DFT results

monoclinic HfO2 (P21/c), Lu on Hf's site next to interstitial F, charge -2 | r2SCAN (remark: such values missed their lab check, which had only other elements) | initial-state ΔBE(Hf 4f) vs. defect-free crystal (single atom at r = 2.8 Å from defect center) -0.36 eV | initial-state ΔBE(Hf 4f) vs. defect-free crystal (single atom at r = 3.2 Å from defect center) -0.28 eV